Q: What does r2SCAN+rVV10 give for a ferroelectric Pca2_1 HfO2(001) film sandwiched between W(110) electrodes under short-circuit conditions (8 cation planes thick, bcc W strained to fit the film, abrupt single-domain model, polarization counted from cubic fluorite, with 1 O removed for each outermost cation at its top interface, polarized away from the top interface) (remark: not checked against measurements)?
A: The out-of-plane zero-field polarization of the structure in the film's middle (counted from cubic fluorite) is 59.9 μC/cm², the electric displacement field in the film's middle is 61.6 μC/cm², the out-of-plane strain in the film's middle (relative to the bulk at the same in-plane lattice) is -0.3 % and the mean out-of-plane polar cation-anion offset in the bulk is 0.29 Å.